At the r2SCAN meta-GGA level, hexagonal Nb14CoB30 (space group P6/mmm, no. 191) shows a density of 6.78 g/cm3, a formation energy with respect to competing phases of 30 meV per atom, a cohesive energy per atom of 6.93 eV atom⁻¹ and a density of states at the Fermi energy of 0.28 per eV per atom. At the DFT-LDA level, monoclinic K2BeSiS4 (space group P2/c, no. 13) (compare: mixture) shows a DFT-LDA atomic volume of 22.16 A^3/atom and an E_f (LDA) of -1.149 eV atom⁻¹. According to r2SCAN meta-GGA, trigonal Ca2C3H3IBr3 (space group P-3, no. 147) has a cell volume per atom of 22 A^3/atom. According to HSE06 hybrid DFT, orthorhombic Y2Ti3O7S2 (space group Cmc2_1, no. 36) has a calculated energy band gap of 2.0 eV. At the r2SCAN meta-GGA level, triclinic In14Ge6SeS28 (space group P-1, no. 2) shows a magnetic moment per atom of 0.0 μB/atom. According to r2SCAN meta-GGA, monoclinic V3Ni10Al (space group C2/m, no. 12) has a calculated energy band gap of 0.0 eV. According to HSE06 hybrid DFT, KNaGa2O4 (space group C2221) has a calculated energy band gap of 4.6 eV. At the DFT-LDA level, cubic LaPt4Hg (space group F-43m, no. 216) shows a magnetic moment per atom of 0.0 μB/atom. According to r2SCAN meta-GGA, monoclinic Pt2FeGa (space group P2_1, no. 4) has a density of 14.61 g/cm3, a formation energy with respect to competing phases of 82 meV per atom, a cohesive energy per atom of 5.16 eV atom⁻¹ and a density of states at the Fermi energy of 0.18 per eV per atom. According to r2SCAN+rVV10, orthorhombic TlHo2(AsO4)3 (space group Fddd, no. 70) has an interband spacing to the next-higher band at the electron band edge of 0.46 eV, a minimum splitting between the top two valence bands near the VBM of 0.00 eV, a m_h* along the lightest direction of 2.85 m_e, an effective hole mass m_h* along the direction of largest mass of 6.59 m_e, an abs(E_v↑ − E_v↓) of 0.00 eV and an energy separation to the next band at the valence band maximum of 0.20 eV. According to r2SCAN meta-GGA, orthorhombic Ti2BiO (space group Cmcm, no. 63) has a density of 6.85 g/cm3, a formation energy with respect to competing phases of 105 meV per atom, a cohesive energy per atom of 5.04 eV atom⁻¹ and a density of states at the Fermi energy of 0.56 per eV per atom. At the derived from HSE06, and from the study of doping limits (r2SCAN, against HSE06's band edges) level, Sm2CdPdO6 (space group P21/c) shows an energy span from the hole-doping limit to the electron-doping limit of 0.96 eV.